r2SCAN on r2SCAN+rVV10 geometries run on a free-standing (111) film of 6 cation layers cut from monoclinic (P21/c) ZrO2, bare, doped with 2 Y for Zr and 1 O vacancy per 49 Å² cell, dopants in the second cation layer (remark: the same calculation in r2SCAN+rVV10 missed its lab check) finished: segregation energy from the film's middle (negative if favorable) = -0.556 eV per Y